Simulation summary

amorphous 4:2:3 indium-gallium-zinc oxide, O atom (bonded to 2 In and 1 Ga at 1.83 to 2.14 Å), defect-free, quenched sample 4 by LAK on r2SCAN geometries (remark: such values missed their lab check; a learned potential made the glass) → ¹⁷O quadrupole coupling C_Q (eQV_zz/h) 4.58 MHz